First-principles data

Calculations on Ti₂Rh₉Sn in P4/mmm with r²SCAN yield a mean Bader charge (Ti) of 1.57 e, a mean Bader charge (Rh) of -0.45 e and a mean Bader charge (Sn) of 0.87 e. Calculations on Ag5O2(PO4)2 in P-1 with r²SCAN yield a computed least direct gap of 0.37 eV. Calculations on Ba2Ag3US6 in C2/m with r²SCAN+rVV10 yield a mean Bader charge (Ag) of 0.38 e, a mean Bader charge (Ba) of 1.48 e, a mean Bader charge (U) of 2.14 e and a mean Bader charge (S) of -1.04 e. With r²SCAN, we obtain for ScRu₂RhGa₄ in R3̄m a nearest neighbours (Rh–Ga) of 2.54 Å, a nearest neighbours (Ru–Ga) of 2.58 Å and a nearest neighbours (Sc–Ga) of 2.71 Å. Calculations on FePt₃ in Cmmm with r²SCAN yield an elastic constant (C11) of 397 GPa, an elastic constant (C12) of 196 GPa, an elastic constant (C13) of 139 GPa, an elastic constant (C22) of 339 GPa, an elastic constant (C23) of 203 GPa and an elastic constant (C33) of 389 GPa. Calculations on Zr₄FePd in P4/mcc with r²SCAN + SOC yield a magnetic anisotropy constant of 0.15 MJ/m³ and a magnetic anisotropy energy of 0.11 meV per magnetic atom. With r²SCAN+rVV10, we obtain for SrHfCl6 in R-3 an energy of formation of -2.44 eV per atom. With r²SCAN, we obtain for monoclinic ReO₂ in P2₁/c an elastic constant (C11) of 306 GPa, an elastic constant (C12) of 213 GPa, an elastic constant (C13) of 119 GPa, an elastic constant (C22) of 369 GPa, an elastic constant (C23) of 179 GPa and an elastic constant (C33) of 429 GPa. Calculations on Y8NTe3S3 in R-3m with r²SCAN+rVV10 yield a permittivity at 633 nm (ε1) of 0.28 and a permittivity at 633 nm (ε2) of 10. With r²SCAN, we obtain for TiTaCr in Imma a states at the Fermi level of 1.21 per eV per atom. Calculations on Na₄FeU₃N₈ in C2/m with r²SCAN yield an energy above hull of 47 meV/atom, a cohesive energy of 4.93 eV/atom, a density of 7.18 g/cm³ and a formation energy with spin-orbit coupling of -0.993 eV/atom. With r²SCAN, we obtain for Ti₆Ga₂C in Fm3̄m an absorption of a small sphere in water (400 to 700 nm) of 12 μm²/μm³ and an absorption of a small sphere in water (700 to 1350 nm) of 5.2 μm²/μm³.